Formula  Symmetry  Case  Theory  Remark  Isotropic component of the aluminum-27 hyperfine interaction [MHz]  b(²⁷Al) = (A_∥ − A_iso)/2 [MHz]
wurtzite AlN  P63mc  B–N defect pair (B_Al–N_i), charge +1, spin 1, about Cs symmetry, nucleus: Al with 4 N at 1.84 to 2.02 Å, 2.02 Å from the atom with the most spin  r2SCAN on HSE06 geometries  the ground state is unsure; the isotropic part lacks core polarization  4.25  2.11
α-Al2O3  R-3c  Cl–F defect pair (Cl_O–F_O), charge +1, spin 1/2, about C1 symmetry, nucleus: Al with 5 O at 1.80 to 2.20 Å, with the most spin  PBEsol on HSE06 geometries  this charge is never the stable one; the isotropic part lacks core polarization  611  22.1